Calculated properties

Compound, Symmetry, Case, Method, Result
Ni4Ru3Hf2, C2/m, -, DFT (PBEsol), N(E) within ~0.2 eV of EF 0.801 states/eV per atom
bcc Cr, -, -1% biaxial strain in the (001) plane, DFT-LDA, N(E) within ~0.2 eV of EF 0.675 states/eV per atom; ⟨vF⟩ 5.600 10⁵ m/s; strain energy Es 4.402 meV per atom; average of the two in-plane principal stresses (tension taken as positive) -6.569 GPa